DFT results

* wurtzite GaN, Li_{Ga}-Ge_{Ga} associate, charge +1, spin 1, about C1 symmetry, nucleus: Ga with 4 N at 1.93 to 1.95 Å, 3.88 Å from the atom with the most spin: DD-PBE0 on HSE06 geometries e²qQ/h for ⁶⁹Ga 13.4 MHz, site spin magnetisation (Voronoi-cell integration) -0.004 electrons
* beta-Ga2O3 (C2/m), Ca on Ga's site next to In on Ga's site, charge +1, spin 1, on the Ga site with 6 O at a mean 2.00 Å and the Ga site with 6 O at a mean 2.00 Å, about C1 symmetry, nucleus: Ga with 6 O at 1.92 to 2.08 Å, 2.08 Å from the atom with the most spin: PBEsol on HSE06 geometries e²qQ/h for ⁶⁹Ga 13.0 MHz, site spin magnetisation (Voronoi-cell integration) -0.004 electrons